DFT results

At the optB88-vdW on rev-vdW-DF2 geometries level, an ordered monolayer of the aminosilane C11H19NSi (O-H* + R-SiMe2(NMe2) → O-SiMe2R* + HNMe2, R = benzyl) on hexagonal 4H-SiC(0001) with one OH per top-layer Si (Γ = 2.44 molecules nm⁻², 1/cell) (remark: this kind of calculation missed its lab check; on the hexagonally stacked one of this polytype's two terraces; such changes were mostly too negative; the uncoated slab has two close forms, which differ in work function) shows a ΔWF upon coating (vacuum-level offset, band bending not included) of 0.19 eV.
According to BEEF-vdW on rev-vdW-DF2 geometries, an ordered monolayer of the carboxylic acid C7HF5O2 (R-COOH → RCOO* + H*, R = pentafluorophenyl, H* on a surface anion) on bare (001) surface of the monoclinic polymorph of HfO₂ (Γ = 3.79 molecules nm⁻², 2/cell) (remark: this kind of calculation missed its lab check; such changes were mostly too negative; the surface may rebuild to a lower form; includes a rearrangement of the surface) has a ΔWF upon coating (vacuum-level offset, band bending not included) of -0.75 eV.
According to r2SCAN+rVV10 on rev-vdW-DF2 geometries, an ordered monolayer of the alcohol C8H18O (R-OH → RO* + ½ H2, R = octyl) on bare RuAl(110) (3.99 molecules per nm², 1 per cell) (remark: this kind of calculation missed its lab check; r2SCAN+rVV10's magnetism here may be an artefact; such changes were mostly too negative) has a ΔΦ of -2.00 eV.
According to BEEF-vdW on rev-vdW-DF2 geometries, an ordered monolayer of the amine C6H7N (R-NH2 → RNH2*, R = phenyl) on bare tetragonal SrTiO3(001), TiO2-ended (Γ = 4.95 molecules nm⁻², 3/cell) (remark: this kind of calculation missed its lab check; such changes were mostly too negative; not every molecule is bonded to the surface) has a ΔWF upon coating (vacuum-level offset, band bending not included) of -1.47 eV.
At the optB88-vdW on rev-vdW-DF2 geometries level, an ordered monolayer of the carboxylic acid C5H10O2 (R-COOH → RCOO* + ½ H2, R = butyl) on bare (110)-oriented copper surface (Γ = 3.72 molecules nm⁻², 1/cell) (remark: this kind of calculation missed its lab check; such changes were mostly too negative; noisy by about 0.05 eV; a thicker slab binds a little more weakly) shows a ΔΦ of -0.28 eV.
At the r2SCAN+rVV10 on rev-vdW-DF2 geometries level, an ordered monolayer of the carboxylic acid C9H18O2 (R-COOH → RCOO* + ½ H2, R = octyl) on bare (111)-oriented platinum surface (Γ = 3.75 molecules nm⁻², 1/cell) (remark: this kind of calculation missed its lab check; such changes were mostly too negative) shows a ΔΦ of -1.83 eV.
According to BEEF-vdW on rev-vdW-DF2 geometries, an ordered monolayer of the carboxylic acid C13H26O2 (R-COOH → RCOO* + ½ H2, R = dodecyl) on bare (110)-oriented NiAl surface (Γ = 3.46 molecules nm⁻², 2/cell) (remark: this kind of calculation missed its lab check; such changes were mostly too negative) has a ΔΦ of -1.50 eV.
At the r2SCAN+rVV10 on rev-vdW-DF2 geometries level, an ordered monolayer of the thiol C18H38S (R-SH → RS* + ½ H2, R = octadecyl) on bare ZrN(100) (3.18 molecules per nm², 1 per cell) (remark: this kind of calculation missed its lab check; such changes were mostly too negative) shows a ΔΦ of 0.99 eV.